Computed values

Within r2SCAN, Ti$_{3}$NbSi$_{2}$Ge$_{2}$ in Pmmm, no. 47 (uniaxial strain ∥ [001]: +1%) is found to have an electronic DOS in a window of about ±0.2 eV centered on the Fermi energy of 0.550 states/eV per atom, a strain energy of 0.847 meV/atom and a tension-positive uniaxial stress of 1.462 GPa.
Within LDA, ZrBaGe$_{2}$ in Pmn2$_{1}$, no. 31 (uniaxial strain ∥ [010]: +1%) is found to have a mean atomic volume of 23.2 Å3/atom.
ordered Mo$_{0.5}$W$_{0.5}$B in I4$_{1}$md, no. 109 was studied in MACE-MPA-0 (machine-learned potential), where its Hill shear modulus equals 214.9 GPa, its Young's modulus (Voigt–Reuss–Hill average) equals 546.4 GPa, its c$_{11}$ equals 661.1 GPa, its c$_{12}$ equals 282.0 GPa, its c$_{13}$ equals 286.4 GPa and its c$_{33}$ equals 557.8 GPa.
Within PBE+U, AgCrF4 in P2/c is found to have an a-axis length of 5.257 angstrom, a lattice parameter b of 6.392 angstrom, a c lattice constant of 5.321 angstrom and an angle between the a and c axes of the conventional cell of 91.60 deg.
TiSnSr$_{2}$O$_{6}$ in Fm-3m, no. 225 (pressurized to 5 GPa) was studied in PBE, where its mean atomic volume equals 12.6 Å3/atom.
Within vdW-DF2, Sn2GePb in P-4m2 is found to have a lowest optical-branch frequency at the BZ center (negative for an imaginary mode) of 23.13 cm⁻¹.
Within r2SCAN, ScCuNF in P3m1, no. 156 (remark: doubtful) is found to have a directionally averaged hole effective mass (harmonic mean) of 6.004 m₀.
Within PBE+D3, Bi$_{2}$ZnSr$_{2}$ in Ibam, no. 72 (uniaxial strain ∥ [001]: -1.2%) is found to have an electronic DOS in a window of about ±0.2 eV centered on the Fermi energy of 0.097 states/eV per atom, a strain energy of 0.814 meV/atom and a tension-positive uniaxial stress of -0.667 GPa.
Within PBE0@PBE, a freestanding sheet of Ge$_{2}$CO$_{2}$ (+1.5% in-plane biaxial strain) is found to have a calculated lowest direct band-gap energy E$_{dir}$ of 3.816 eV.
Within PBE, tetragonal TiPbO$_{3}$ in P4mm, no. 99 (uniaxial strain ∥ [110]: -0.8%) is found to have a calculated band gap of 1.73 eV.
NbRbO$_{3}$ in Amm2, no. 38 (constrained to the KNbO$_{3}$ lattice) was studied in SevenNet-l3i5 (machine-learned potential) (remark: without LO-TO splitting), where its maximum zone-center phonon frequency (no LO-TO splitting) equals 593 cm⁻¹.
Within PBE, WNbCN in Pmm2, no. 25 (+0.75% shear, axes [001] and [010]) is found to have an electronic DOS in a window of about ±0.2 eV centered on the Fermi energy of 0.117 states/eV per atom, a strain energy of 0.413 meV/atom and a τ of 1.588 GPa.
Within HSE06, ordered Ge$_{0.5}$Si$_{0.5}$O$_{2}$ in C2, no. 5 is found to have a calculated lowest direct band-gap energy E$_{dir}$ of 5.831 eV.
A freestanding sheet of BiAsSeTe$_{2}$ (constrained to the BiInSeTe$_{2}$ lattice) was studied in HSE03 (remark: doubtful), where its electron affinity equals 4.96 eV.
Within PBEsol, PbSnSeTe in Pmm2, no. 25 is found to have a mean atomic volume of 30.4 Å3/atom.
Within PET-OMat-S (machine-learned potential), GaAlInScN$_{4}$ in Imma, no. 74 (biaxially strained by +0.8% in the (010) plane) is found to have a mean atomic volume of 10.8 Å3/atom.